Formula & Case & Method & Remark & Reaction energy from separated reactants to separated products [eV] \\
\hline
SiO2 on a Si(110) substrate & Si dangling bond (backed by three Si, a centre of the Pb family) near the interface, 0.7 Å into the Si from interface 2, total charge 0, reaction: Si• + H2 → Si-H + H & r2SCAN+rVV10 & one path at one site in one model; the same calculation in HSE06 missed its lab check & 1.26 \\
N dangling bond (backed by two Si) near the interface of Si3N4 on GaN(1-100) & 3.4 Å into the amorphous Si3N4 from interface 2, total charge 0, reaction: N• + H2 → N-H + H & LC-ωPBE & one path at one site in one model; not checked against measurements & -0.45 \\
threefold-coordinated Ge atom with one dangling bond and three Ge neighbours, near the interface between SiO2 and Ge(001) & 0.7 Å into the Ge from interface 1, total charge 0, reaction: Ge• + HCl → Ge-Cl + H & r2SCAN meta-GGA & one path at one site in one model; an end point may not be fully relaxed; not checked against measurements & 1.51 \\
a Si dangling bond (backed by two Si and one O) near the interface of HfO2/SiO2 on Si(001) & 0.5 Å into the Si from interface 4, the lower (001) face of Si against SiO2, total charge 0, reaction: Si-H + HF → Si-F + H2 & HSE06 hybrid DFT & one path at one site in one model; not checked against measurements & -1.17 \\